First-principles data

Compound, Space group, Functional, Remark, Result, experiment
LiFeCrF6, P42nm, r2SCAN+U, -, transport spin polarization for the optimal current direction 0.0 %; maximum altermagnetic spin splitting 0.00 eV; avg. altermagnetic splitting ΔE_avg 0.000 eV; energy of the lowest non-altermagnetic order relative to the lowest altermagnetic order -0.1 meV per magnetic atom, -
tetragonal TaCoKCl₇, P4₂/mmc, r2SCAN+rVV10, the magnetic order is undecided, magnetic moment per atom 0.37 μB per atom, -
cubic MnTl₂F₆, F-43m, PBE+U, -, cell volume per atom 18.2 A^3/atom, -
cubic Hg₃Te₂I₂, I2₁3, HSE, -, calculated smallest valence-to-conduction band separation at the same k-point 2.55 eV, Hg3Te2I2 (C2/c): band gap 1.93 eV (direct)
Rb2Cd5In3O10, Pm, r²SCAN, -, cell volume per atom 14.2 A^3/atom, -
YOsP, Pnma, r²SCAN, -, calculated E_g 0.00 eV, -
orthorhombic ordered In₀.₅Ga₀.₅I, Pmma, HSE, -, calculated smallest valence-to-conduction band separation at the same k-point 1.83 eV, -
ZrOsSi, P-62m, r²SCAN, -, ΔE_f -0.90 eV/atom, -